| Formula | Case | Method | Remark | Lowest-energy charge state with the Fermi level at the ZnO valence band edge [e] | Equilibrium charge state with E_F at the conduction band edge of ZnO [e] |
|---|---|---|---|---|---|
| an O vacancy near the interface of amorphous Al2O3 on ZnO(11-20) | 2.3 Å into the ZnO from interface 1, at a site bonded to 4 Zn | HSE06 | one site in one model; shallow levels aren't counted | 2 | 0.00 |